{"formula": "C12H16N2O4S", "sg": "C2", "xc": "r²SCAN+rVV10", "mean C Bader volume [Å3]": 11.6, "mean H Bader volume [Å3]": 5.1, "mean O Bader volume [Å3]": 16.7, "mean N Bader volume [Å3]": 12.6, "mean S Bader volume [Å3]": 3.6}